Calculated properties

Sc4SnGe2O12 (P-1), temperature: 300, grain: 20 | Boltzmann equation in PET-MAD, on a structure that the potential relaxed and DFT didn't | mean LTC in 20 nm grains at room temperature from Boltzmann transport calculations using a machine-learned force field 2.23 W/(m K)
Mg3TeO6 (R-3), temperature: 300, grain: 20 | Boltzmann equation in PET-OMat, on a structure that the potential relaxed and DFT didn't | mean LTC in 20 nm grains at room temperature from Boltzmann transport calculations using a machine-learned force field 3.02 W/(m K)
ZnIn2GeP4 (I-42m), temperature: 300, grain: 20 | Boltzmann equation in PET-MAD, on a structure that the potential relaxed and DFT didn't | mean LTC in 20 nm grains at room temperature from Boltzmann transport calculations using a machine-learned force field 3.55 W/(m K)
Lu3AlO6 (R-3), temperature: 300, grain: 20 | Boltzmann equation in PET-MAD, on a structure that the potential relaxed and DFT didn't | mean LTC in 20 nm grains at room temperature from Boltzmann transport calculations using a machine-learned force field 2.76 W/(m K)